Relaxed structures from a DFT study of CoCl2 adsorbed on Al/Co-terminated CoAl(110) precovered with 6.6 H per nm²

They can include metastable forms and reference structures, such as a clean host or a free molecule. Learned potentials proposed many of the starting structures, and made any amorphous part.

A slab (Al32Cl2Co33H6, net moment 1.3 μB), relaxed in rev-vdW-DF2 with the first 32 atoms held:
73
Lattice="9.8332 0 0 -3.2777 9.2708 0 0 0 22.5" pbc="T T F"
Al 0 0 6
Co 2.458 0 6
Al 4.917 0 6
Co 7.375 0 6
Co -0.819 2.318 6
Al 1.639 2.318 6
Co 4.097 2.318 6
Al 6.555 2.318 6
Al -1.639 4.635 6
Co 0.819 4.635 6
Al 3.278 4.635 6
Co 5.736 4.635 6
Co -2.458 6.953 6
Al 0 6.953 6
Co 2.458 6.953 6
Al 4.917 6.953 6
Co 0.819 1.159 8.007
Al 3.278 1.159 8.007
Co 5.736 1.159 8.007
Al 8.194 1.159 8.007
Al 0 3.477 8.007
Co 2.458 3.477 8.007
Al 4.917 3.477 8.007
Co 7.375 3.477 8.007
Co -0.819 5.794 8.007
Al 1.639 5.794 8.007
Co 4.097 5.794 8.007
Al 6.555 5.794 8.007
Al -1.639 8.112 8.007
Co 0.819 8.112 8.007
Al 3.278 8.112 8.007
Co 5.736 8.112 8.007
Al -0.008 0.025 9.973
Co 2.449 0 9.995
Co 7.367 0.009 9.989
Al 1.618 2.304 9.994
Co 4.096 2.292 10.02
Co 8.975 2.341 10.028
Co 0.834 4.621 10.005
Co 5.73 4.638 10.032
Al -1.645 4.655 10.038
Co 2.478 6.929 10.021
Co -2.445 6.979 9.979
Al 0.017 6.959 9.981
Al 4.923 6.958 10.037
Al 1.636 9.247 9.99
Al 6.54 2.333 10.054
Al 3.288 4.624 10.06
Co -0.726 5.913 11.938
Co 5.794 8.252 11.922
Al 3.223 1.127 12.046
Co 5.685 1.089 11.995
Co 0.748 1.154 11.989
Co 2.381 3.405 12.007
Al -0.05 3.534 12.046
Al 6.625 5.935 11.995
Co 0.817 8.081 11.986
Al 3.309 8.107 12.03
Al 8.101 1.196 12.075
Al 4.831 3.404 12.106
Co 7.356 3.556 12.101
Al 1.672 5.758 12.093
Co 4.113 5.822 12.108
Al -1.625 8.159 12.089
H 4.655 0.131 12.929
H 1.307 2.465 12.921
H 9.578 0.193 12.995
H 0.185 6.876 13.002
H 6.569 1.06 13.257
H 3.221 3.236 13.272
Co 5.799 4.75 13.762
Cl 7.541 3.67 14.4
Cl 4.153 5.955 14.412

A slab (Al32Cl2Co33H6, net moment 2.5 μB), relaxed in rev-vdW-DF2 with the first 32 atoms held:
73
Lattice="9.8332 0 0 -3.2777 9.2708 0 0 0 22.5" pbc="T T F"
Al 0 0 6
Co 2.458 0 6
Al 4.917 0 6
Co 7.375 0 6
Co -0.819 2.318 6
Al 1.639 2.318 6
Co 4.097 2.318 6
Al 6.555 2.318 6
Al -1.639 4.635 6
Co 0.819 4.635 6
Al 3.278 4.635 6
Co 5.736 4.635 6
Co -2.458 6.953 6
Al 0 6.953 6
Co 2.458 6.953 6
Al 4.917 6.953 6
Co 0.819 1.159 8.007
Al 3.278 1.159 8.007
Co 5.736 1.159 8.007
Al 8.194 1.159 8.007
Al 0 3.477 8.007
Co 2.458 3.477 8.007
Al 4.917 3.477 8.007
Co 7.375 3.477 8.007
Co -0.819 5.794 8.007
Al 1.639 5.794 8.007
Co 4.097 5.794 8.007
Al 6.555 5.794 8.007
Al -1.639 8.112 8.007
Co 0.819 8.112 8.007
Al 3.278 8.112 8.007
Co 5.736 8.112 8.007
Al 0.01 0.004 9.975
Co 2.473 0.005 10.031
Al 4.916 0 10.005
Co 7.38 0.003 9.991
Al 1.628 2.295 9.985
Co 4.077 2.307 10.047
Al 6.546 2.319 9.996
Co 9.002 2.321 9.997
Al -1.643 4.645 9.997
Co 0.816 4.628 9.999
Al 3.284 4.638 10.033
Co 5.725 4.646 10.03
Co 2.469 6.944 10.024
Co -2.45 6.957 10.005
Al 0.004 6.954 10.006
Al 4.92 6.954 10.045
Co 5.816 8.206 11.941
Co 0.803 1.132 11.975
Co 5.754 1.13 11.975
Co 2.388 3.443 11.973
Al -0.038 3.472 12.039
Co 7.377 3.498 11.988
Co -0.821 5.796 12.005
Co 0.849 8.11 12.002
Al 8.186 1.18 12.062
Al 4.947 3.454 12.06
Al 1.628 5.771 12.067
Co 4.096 5.798 12.128
Al 6.558 5.847 12.075
Al -1.602 8.122 12.093
Al 3.333 8.12 12.054
Al 3.283 1.157 12.344
H 6.574 2.311 12.939
H 1.349 2.407 12.888
H 9.692 0.143 12.989
H -1.524 4.553 12.973
H 0.075 6.914 12.967
H 1.76 9.186 12.961
Co 3.445 3.914 13.913
Cl 3.994 5.99 14.415
Cl 3.387 1.894 14.77

A slab (Al32Cl2Co33H6, net moment 1.5 μB), relaxed in rev-vdW-DF2 with the first 32 atoms held:
73
Lattice="9.8332 0 0 -3.2777 9.2708 0 0 0 22.5" pbc="T T F"
Al 0 0 6
Co 2.458 0 6
Al 4.917 0 6
Co 7.375 0 6
Co -0.819 2.318 6
Al 1.639 2.318 6
Co 4.097 2.318 6
Al 6.555 2.318 6
Al -1.639 4.635 6
Co 0.819 4.635 6
Al 3.278 4.635 6
Co 5.736 4.635 6
Co -2.458 6.953 6
Al 0 6.953 6
Co 2.458 6.953 6
Al 4.917 6.953 6
Co 0.819 1.159 8.007
Al 3.278 1.159 8.007
Co 5.736 1.159 8.007
Al 8.194 1.159 8.007
Al 0 3.477 8.007
Co 2.458 3.477 8.007
Al 4.917 3.477 8.007
Co 7.375 3.477 8.007
Co -0.819 5.794 8.007
Al 1.639 5.794 8.007
Co 4.097 5.794 8.007
Al 6.555 5.794 8.007
Al -1.639 8.112 8.007
Co 0.819 8.112 8.007
Al 3.278 8.112 8.007
Co 5.736 8.112 8.007
Al -0.003 0.027 9.997
Co 7.36 0.003 10.007
Al 1.626 2.308 9.974
Co 4.092 2.295 9.99
Al 6.551 2.323 10.047
Co 8.996 2.341 10.022
Co 0.824 4.632 9.985
Al 3.29 4.614 10.041
Co 5.742 4.633 10.03
Al -1.639 4.651 10.05
Co 2.493 6.926 10.029
Al 4.929 6.944 10.05
Co -2.456 6.986 10.008
Al 0.022 6.953 9.98
Al 1.636 9.243 9.987
Co -0.816 9.262 9.995
Co 2.37 3.353 11.926
Co -0.716 5.904 11.944
Al 3.276 1.097 12.046
Co 5.701 1.06 11.982
Co 0.821 1.199 11.991
Al 4.867 3.348 12.04
Al 6.64 5.891 12.047
Co 0.846 8.057 11.988
Co 5.777 8.192 12.005
Al 8.168 1.185 12.056
Al -0.02 3.524 12.076
Co 7.387 3.5 12.109
Al 1.686 5.726 12.06
Co 4.12 5.72 12.103
Al -1.601 8.145 12.076
Al 3.361 8.07 12.062
H 1.941 9.005 12.92
H -3.036 9.174 12.936
H 1.826 2.161 12.994
H 0.207 6.856 13.002
H 5.223 1.798 13.234
H 4.877 8.22 13.256
Co 5.746 4.633 13.763
Cl 7.493 3.573 14.417
Cl 3.949 5.617 14.406

A slab (Al32Cl2Co33H6, net moment 2.1 μB), relaxed in rev-vdW-DF2 with the first 32 atoms held:
73
Lattice="9.8332 0 0 -3.2777 9.2708 0 0 0 22.5" pbc="T T F"
Al 0 0 6
Co 2.458 0 6
Al 4.917 0 6
Co 7.375 0 6
Co -0.819 2.318 6
Al 1.639 2.318 6
Co 4.097 2.318 6
Al 6.555 2.318 6
Al -1.639 4.635 6
Co 0.819 4.635 6
Al 3.278 4.635 6
Co 5.736 4.635 6
Co -2.458 6.953 6
Al 0 6.953 6
Co 2.458 6.953 6
Al 4.917 6.953 6
Co 0.819 1.159 8.007
Al 3.278 1.159 8.007
Co 5.736 1.159 8.007
Al 8.194 1.159 8.007
Al 0 3.477 8.007
Co 2.458 3.477 8.007
Al 4.917 3.477 8.007
Co 7.375 3.477 8.007
Co -0.819 5.794 8.007
Al 1.639 5.794 8.007
Co 4.097 5.794 8.007
Al 6.555 5.794 8.007
Al -1.639 8.112 8.007
Co 0.819 8.112 8.007
Al 3.278 8.112 8.007
Co 5.736 8.112 8.007
Al 0.005 0.013 9.978
Co 7.376 0.007 9.99
Al 1.62 2.306 9.992
Co 4.071 2.309 10.015
Co 8.981 2.333 10.027
Co 0.82 4.631 9.99
Al 3.287 4.63 10.047
Co 5.738 4.638 10.035
Al 8.186 4.642 10.028
Co 2.49 6.932 10.03
Co -2.44 6.962 9.997
Al 0.023 6.958 9.981
Al 4.935 6.957 10.041
Al 1.64 9.249 9.986
Co -0.815 9.267 10.002
Al 6.542 2.326 10.057
Co 5.668 1.031 11.947
Co 5.817 8.238 11.939
Co 0.787 1.141 11.987
Co 2.4 3.416 12.005
Al 4.859 3.384 12.044
Al 0.004 3.477 12.013
Co -0.749 5.859 11.957
Al 6.626 5.899 12.048
Co 0.85 8.072 12.001
Al 3.259 1.107 12.074
Al 8.144 1.173 12.074
Al 1.679 5.736 12.061
Co 4.151 5.807 12.097
Al -1.598 8.132 12.089
Al 3.341 8.1 12.058
Co 7.375 3.497 12.187
H 1.822 2.109 12.931
H -1.222 4.616 12.89
H 9.674 0.156 13.002
H 0.219 6.801 12.98
H 1.785 9.105 12.986
H 2.005 4.243 13.248
Co 5.674 4.67 13.797
Cl 4.137 6.062 14.398
Cl 7.067 3.194 14.498

A slab (Al32Cl2Co33H6, net moment 1.3 μB), relaxed in rev-vdW-DF2 with the first 32 atoms held:
73
Lattice="9.8332 0 0 -3.2777 9.2708 0 0 0 22.5" pbc="T T F"
Al 0 0 6
Co 2.458 0 6
Al 4.917 0 6
Co 7.375 0 6
Co -0.819 2.318 6
Al 1.639 2.318 6
Co 4.097 2.318 6
Al 6.555 2.318 6
Al -1.639 4.635 6
Co 0.819 4.635 6
Al 3.278 4.635 6
Co 5.736 4.635 6
Co -2.458 6.953 6
Al 0 6.953 6
Co 2.458 6.953 6
Al 4.917 6.953 6
Co 0.819 1.159 8.007
Al 3.278 1.159 8.007
Co 5.736 1.159 8.007
Al 8.194 1.159 8.007
Al 0 3.477 8.007
Co 2.458 3.477 8.007
Al 4.917 3.477 8.007
Co 7.375 3.477 8.007
Co -0.819 5.794 8.007
Al 1.639 5.794 8.007
Co 4.097 5.794 8.007
Al 6.555 5.794 8.007
Al -1.639 8.112 8.007
Co 0.819 8.112 8.007
Al 3.278 8.112 8.007
Co 5.736 8.112 8.007
Al 0.003 0.026 9.992
Co 2.456 0 9.992
Al 1.62 2.315 9.972
Co 4.088 2.299 9.994
Co 8.986 2.342 10.027
Co 0.818 4.636 9.982
Al 3.283 4.621 10.046
Co 5.736 4.635 10.035
Al 8.187 4.651 10.044
Co 2.486 6.931 10.026
Co -2.449 6.973 9.993
Al 0.019 6.956 9.972
Al 1.634 9.246 9.995
Co 4.097 9.27 10.023
Al 6.544 2.323 10.052
Al 4.929 6.947 10.052
Co 2.368 3.357 11.928
Co -0.72 5.908 11.927
Co 5.695 1.057 12
Co 0.821 1.21 11.985
Al 6.623 5.911 12.044
Co 0.824 8.054 11.985
Co 5.785 8.211 12
Al 3.262 1.109 12.059
Al 8.141 1.194 12.07
Al 4.851 3.353 12.052
Al -0.031 3.538 12.061
Co 7.376 3.509 12.11
Al 1.675 5.735 12.066
Co 4.105 5.758 12.108
Al 3.332 8.073 12.074
Al -1.624 8.164 12.051
H 9.598 0.264 12.922
H 1.871 9.009 12.922
H 1.465 2.411 12.999
H -0.193 7.108 12.996
H 6.271 7.471 13.248
H 5.231 1.796 13.254
Co 5.74 4.636 13.76
Cl 7.488 3.573 14.407
Cl 3.993 5.701 14.406

A slab (Al32Co32H6), relaxed in rev-vdW-DF2 with the first 32 atoms held:
70
Lattice="9.8332 0 0 -3.2777 9.2708 0 0 0 22.5" pbc="T T F"
Al 0 0 6
Co 2.458 0 6
Al 4.917 0 6
Co 7.375 0 6
Co -0.819 2.318 6
Al 1.639 2.318 6
Co 4.097 2.318 6
Al 6.555 2.318 6
Al -1.639 4.635 6
Co 0.819 4.635 6
Al 3.278 4.635 6
Co 5.736 4.635 6
Co -2.458 6.953 6
Al 0 6.953 6
Co 2.458 6.953 6
Al 4.917 6.953 6
Co 0.819 1.159 8.007
Al 3.278 1.159 8.007
Co 5.736 1.159 8.007
Al 8.194 1.159 8.007
Al 0 3.477 8.007
Co 2.458 3.477 8.007
Al 4.917 3.477 8.007
Co 7.375 3.477 8.007
Co -0.819 5.794 8.007
Al 1.639 5.794 8.007
Co 4.097 5.794 8.007
Al 6.555 5.794 8.007
Al -1.639 8.112 8.007
Co 0.819 8.112 8.007
Al 3.278 8.112 8.007
Co 5.736 8.112 8.007
Al 0.004 0.005 9.995
Co 7.372 0.009 10.008
Al 1.636 2.312 9.996
Co 4.1 2.309 10.009
Al 6.547 2.324 10.011
Co 9.008 2.322 10.011
Co 0.81 4.635 10.008
Al 3.274 4.63 10.019
Co 5.74 4.632 10.012
Al 8.186 4.641 10.012
Al 0.008 6.948 10.012
Co -2.45 6.953 10.009
Co 2.454 6.956 10.01
Al 4.921 6.959 10.019
Co -0.814 9.267 10.012
Al 1.646 9.265 10.012
Co 4.098 5.794 11.945
Co 0.822 1.157 12.001
Co 5.737 1.158 12.01
Co 2.415 3.412 11.967
Co 7.357 3.489 12.014
Co -0.818 5.793 12.01
Co 0.842 8.096 12.014
Co 5.783 8.174 11.967
Al 3.282 1.146 12.079
Al 8.19 1.17 12.069
Al -0.012 3.477 12.07
Al 4.866 3.496 12.123
Al 1.676 5.752 12.12
Al 6.52 5.835 12.123
Al -1.626 8.113 12.079
Al 3.33 8.091 12.12
H 4.845 0.053 12.974
H 9.749 0.091 12.973
H 6.648 2.251 12.974
H 1.537 2.358 12.973
H -1.548 4.572 12.974
H -0.08 7.008 12.974
